Simulation summary

Q: What does PBE give for SrTi2Si2 (space group P4mm)?
A: The formation energy is -0.18 eV per atom.